{"compound": "low-density amorphous InGaZnO₄ (5.24 g/cm³)", "system": "Ga atom (bonded to 4 O at 1.82 to 1.95 Å), defect-free, quenched sample 1", "method": "HSE06 on r²SCAN geometries", "remark": "such values missed their lab check; a learned potential made the glass", "C_Q(⁷¹Ga) [MHz]": 23.7}